Q: What does ωB97M-V/SMD//B3LYP-D4 with 12 explicit outer waters plus a DLPNO-CCSD(T) correction found without them give for the aqueous equilibrium [Pd(C2H3N3)(H2O)3]²⁺ + C2H3N3 ⇌ [Pd(C2H3N3)2(H2O)2]²⁺ + H2O (ligand, in any protonation state: 1,2,4-triazole) (remark: the same calculation in ωB97M-V/SMD missed its lab check; the method's mean absolute error on like measurements is 2.3 log units)?
A: The log stability constant (log₁₀ K) at 25 °C is 10.5.